Compound	Symmetry	System	Theory	Result
trigonal Rb₂AlF₆	P3̄m1	on the lattice of K2AlF6	HSE06 hybrid DFT	average DOS within approximately ±0.2 eV of the Fermi level 0.986 states/eV per atom
cubic NbIrCo₄	F4̄3m	-	HSEsol	average DOS within approximately ±0.2 eV of the Fermi level 0.508 states/eV per atom; spin polarisation near the Fermi level -85.75 %; largest atomic spin magnetic moment 2.149 Bohr magnetons